First-principles data

## Si0.5Ge0.5(100) with OH and H coadsorbed at the Si and Ge sites, respectively, of every dimer, on alternate sides of the row, F atom (bonded to B; one of 3 alike) of intact adsorbed BF3, areal coverage of 0.82 per square nanometer
PBEsol ΔSCF on r2SCAN+rVV10 geometries results
remark: its lab check passed, but had no case like this; one random arrangement of the alloy
core-level F 1s binding energy (from the vacuum level of the adsorbate-free surface, calibrated to one measured line): 690.58 eV

## fluorinated monoclinic HfO2(-111), with 18.3 F per nm², surface F atom (bonded to 2 Hf; 3.1 Å below the adsorbate-free surface's top heavy atom) beside intact adsorbed MgCp2, coverage 0.76 per nm²
r2SCAN ΔSCF on r2SCAN+rVV10 geometries results
remark: its lab check passed, but had no case like this; the surface is metastable, as it has a lower form; partly dissociated, with a bond stretched by over 18%; a bond of the surface opens
core-level F 1s binding energy (from the vacuum level of the adsorbate-free surface, calibrated to one measured line): 693.40 eV